## Mn3Sn (P6_3/mmc), NM calculation
SCAN results
density of states N(E) averaged over approximately EF ± 0.2 eV: 2.219 states/eV per atom